Simulation summary

PET-MAD-S 1.6 (machine-learned potential) run on ordered Mg0.25Cd0.75S0.5Se0.5 [P3m1] finished: elastic tensor component C44 = 14.71 GPa, VRH Poisson's ratio = 0.359, longitudinal acoustic velocity (polycrystalline average) = 4.069 km s⁻¹, vt (polycrystal) = 1.910 km s⁻¹, Debye temperature from elastic wave velocities = 215.1 K
rev-vdW-DF2 run on BP [P-6m2] finished: length of lattice vector a = 3.210 angstrom, lattice constant c = 7.156 angstrom, density ρ = 2.173 g/cm³, ⟨dNN⟩ = 1.853 angstrom [observed: BP (sphalerite, F-43m): density = 2.97 g/cm³ (theoretical (X-ray) density)]
DFT (PBEsol) run on Sr2HfSnO6 [P4/mcc] finished: mean atomic volume = 13 Å³/atom
GW (G₀W₀@LDA) run on tetragonal PbTiO3 [P4mm], +0.8% uniaxial strain along [110] finished: calculated minimum direct band gap = 3.613 eV
hybrid DFT (HSE06) run on SnSi5Ge6 [C2] finished: calculated minimum direct band gap = 1.113 eV
DFT (PBEsol) run on ordered Ga0.4Al0.6Sb0.2As0.8 [I-4m2] finished: heat of formation = -0.3 eV per atom
RPBE run on ordered Cs0.6Rb0.4Br0.4I0.6 [I4/mmm], +1.6% [001] uniaxial strain finished: calculated minimum direct band gap = 4.077 eV
DFT (PBE) run on Mg14SiBi [Amm2] finished: density of states N(E) averaged over approximately EF ± 0.4 eV = 0.422 states/eV per atom
DFT-LDA run on alpha-Sn [Fd-3m] finished: K0 = 45 GPa [observed: bulk modulus = 42.5 GPa (semiconducting form)]
PET-OMAD-S (machine-learned potential) run on AuIn2Sb2 [P-1] finished: softest optical mode frequency at q = 0 (negative if unstable) = 32.33 1/cm
DFT (PBEsol) run on HfVTi2O8 [Cmm2], +0.5% biaxial strain in the (100) plane finished: largest local spin magnetic moment μ_spin = 0.891 μ_B, E(ε) − E(0) = 0.643 meV/atom, average in-plane stress (tensile positive) = 2.624 GPa
DFT (PBEsol) run on HfTaNbN3 [P21/m] finished: heat of formation = -1.5 eV per atom